harmonic transition-state theory on optB88-vdW//rev-vdW-DF2 gives *RuO3(OH) → *RuO4 + *H over Ru(0001) (remark: the same calculation in rev-vdW-DF2 missed its lab check on barriers) a log10(kf/s⁻¹) at 200 °C of 4.5, a log10(kf/s⁻¹) at 300 °C of 6.0, a log10(kf/s⁻¹) at 400 °C of 7.0 and a log₁₀(k_−1/s⁻¹), reverse step, per site with θ = 1 for each reacting adsorbate, T = 300 °C of 4.9.

harmonic transition-state theory on r²SCAN+rVV10//rev-vdW-DF2 predicts that the reaction CH3C(CH3)NH* → CH3C(CH3)N* + H* on Mo(111) (remark: the same calculation in rev-vdW-DF2 missed its lab check on barriers) has a log10(kf/s⁻¹) at 200 °C of 3.6, a log10(kf/s⁻¹) at 300 °C of 5.4, a log10(kf/s⁻¹) at 400 °C of 6.6, a log₁₀(k_−1/s⁻¹), reverse step, per site with θ = 1 for each reacting adsorbate, T = 300 °C of 0.2 and a log10 of the reactive sticking coefficient at 300 °C of 0.0.

harmonic transition-state theory on rev-vdW-DF2 predicts that *CCHCHC → *CCHCC + *H over Rh(211) (remark: this method missed its lab check on barriers) has a log10(kf/s⁻¹) at 200 °C of 3.1, a log10(kf/s⁻¹) at 300 °C of 5.0, a log10(kf/s⁻¹) at 400 °C of 6.3 and a log₁₀(k_−1/s⁻¹), reverse step, per site with θ = 1 for each reacting adsorbate, T = 300 °C of 7.8.